Simulation summary

ScHfRuRh [F-43m, cubic] was studied in r²SCAN, where its magnetic moment equals 0.00 μB/atom. Within r²SCAN, ruarsite (RuAsS) [P21/c] is found to have a magnetic moment of 0.00 μB/atom.